DFT results

compound & space group & theory & remark & result \\
\hline
triclinic Hf$_8$PtMg$_{15}$O$_{32}$ & P1 & hybrid DFT (HSE06) & - & calculated E$_{gap}$ 3.89 eV \\
Pb6IrO12 & R-3 & DFT (r2SCAN) & - & magnetic moment 0.00 Bohr magnetons per atom \\
GdMoO4F & P21/c & DFT (r2SCAN) & the magnetic order is undecided & magnetic moment 0.00 Bohr magnetons per atom \\
monoclinic MoCaSr$_2$O$_6$ & P2$_1$/c & derived from HSE06, and from the study of doping limits (r2SCAN, against HSE06's band edges) & - & energy difference between the n-type and p-type doping limits 2.63 eV \\